Simulation summary

At the DFT-r2SCAN level, Sc_{Y} (6-fold site) in Y8S7 (#139) (1 out of 16) shows a lattice parameter a of 7.752 angstrom, a cell parameter along the c axis of 10.97 angstrom, an avg. dopant–NN distance (6 neighbors) of 2.680 angstrom and a relative variation of the volume per atom of -1.090 %.
According to DFT-r2SCAN, Cd_{Al} in Nb4AlC3 MAX phase (x_Cd = 25%) has a lattice parameter a of 3.145 angstrom, a cell parameter along the c axis of 24.47 angstrom, an avg. dopant–NN distance (12 neighbors) of 3.112 angstrom and a relative variation of the volume per atom of 0.992 %.
At the DFT-PBEsol level, Fe_{Co} (10-fold site) in Co2Ni2GeSi3 (#6) (1 out of 8) shows a lattice parameter a of 5.242 angstrom, a lattice parameter b of 3.131 angstrom, a cell parameter along the c axis of 5.805 angstrom, an avg. dopant–NN distance (10 neighbors) of 2.472 angstrom and a relative variation of the volume per atom of -0.032 %.
According to DFT-HSE06, Ru_{Bi} in monoclinic Ba2BiTaO6 (1 out of 4) has a lattice parameter a of 10.41 angstrom, a lattice parameter b of 5.971 angstrom, a cell parameter along the c axis of 6.026 angstrom, an avg. dopant–NN distance (6 neighbors) of 2.140 angstrom and a relative variation of the volume per atom of -3.072 %.